DFT results

* bare W(110), reaction Zr(NMe2)4 → C8H23N4Zr* + H* (by C-H scission; Zr(NMe2)4 = tetrakis(dimethylamido)zirconium) at a full inhibitor layer of acetylacetone (enol) (bound by Hacac → C5H7O2* + ½ H2; 2.7 per nm²), 1.48 nm² cell, gas at 10 Pa: transition-state theory on rev-vdW-DF2//r²SCAN+rVV10 (remark: not checked against measurements; a product has no bond to the surface, and might desorb; an unconfirmed saddle; with estimated vibrations) log10 of the reverse rate constant in s⁻¹ at 250 °C 4.7